Simulation summary

Within RPBE, regular Hf-O bonding site near the all-amorphous interface of HfO₂ on In₂O₃ (1.5 Å into the amorphous HfO2 from interface 2, total charge 0, reaction: Hf-O + H2O → Hf-OH + H-O) (remark: one path at one site in one model; the bonds that change differ from those named; not checked against measurements) is found to have a forward barrier height of 0.55 eV, an E_a,rev of 0.41 eV and an E_FS − E_IS of 0.13 eV.
Within HISS, an O vacancy near the nitrided SiO₂/4H-SiC interface (polar faces) (0.4 Å into the amorphous SiO2 from interface 1, the Si face, (0001), of 4H-SiC against nitrided SiO2, total charge 0, reaction: Si-Si + H2O → Si-OH + H-Si) (remark: one path at one site in one model; may include a change elsewhere in the stack; not checked against measurements) is found to have a forward barrier height of 1.07 eV, an E_a,rev of 2.08 eV and an E_FS − E_IS of -1.02 eV.
Within HSE06 hybrid DFT, a Si dangling bond (backed by three Si) near the interface of SiO2 on Si(001) (model 3) (0.8 Å into the Si from interface 2, total charge -1, reaction: Si-H + H in a bond of the channel → bare Si + H2) (remark: one path at one site in one model; the bonds that change differ from those named; the reactants have a lower arrangement; this method missed its lab check) is found to have a forward barrier height of 0.88 eV.
Within r2SCAN meta-GGA, a Si dangling bond (backed by two Si and one O) near the interface of HfO2/SiO2 on Si(001) (0.5 Å into the Si from interface 4, the lower (001) face of Si against SiO2, total charge 0, reaction: Si-H + NH3 → Si-NH2 + H2) (remark: one path at one site in one model; not checked against measurements) is found to have a forward barrier height of 2.70 eV.
a Ga dangling bond (backed by two As and one O) near the interface of Al2O3 on Ga-terminated GaAs(001) (0.8 Å into the GaAs from interface 1, the upper cation-terminated (001) face of GaAs against Al2O3, total charge +1, reaction: Ga-H + H on an anion → bare Ga + H2) was studied in HSE06 hybrid DFT (remark: one path at one site in one model; not checked against measurements), where its forward barrier height equals 0.77 eV, its E_a,rev equals 0.06 eV and its E_FS − E_IS equals 0.71 eV.
regular Zn-O bonding site near the all-amorphous interface of Al₂O₃ on In₃GaZn₂O₈ (0.6 Å into the amorphous In3GaZn2O8 from interface 2, total charge 0, reaction: Zn-O + H2 → Zn-H + H-O) was studied in HSE06 hybrid DFT (remark: one path at one site in one model; may include a change elsewhere in the stack; the reactants have a lower arrangement; not checked against measurements), where its forward barrier height equals 0.19 eV and its E_FS − E_IS equals -0.98 eV.
Within r2SCAN meta-GGA, regular O site near the interface between amorphous InGa₃Zn₂O₈ and amorphous HfO₂ on top of it (1.0 Å into the amorphous HfO2 from interface 1, total charge +1, reaction: O-H → H on another O, sought towards the channel's middle) (remark: one path at one site in one model; not checked against measurements) is found to have a forward barrier height of 0.16 eV, an E_a,rev of 0.32 eV and an E_FS − E_IS of -0.16 eV.
Within HISS, a regular Hf-O bond near the interface of amorphous HfO2 on monolayer MoS2 (2.1 Å into the amorphous HfO2 from interface 1, total charge 0, reaction: Hf-O + H2 → Hf-H + H-O) (remark: one path at one site in one model; not checked against measurements) is found to have a forward barrier height of 0.73 eV, an E_a,rev of 0.32 eV and an E_FS − E_IS of 0.40 eV.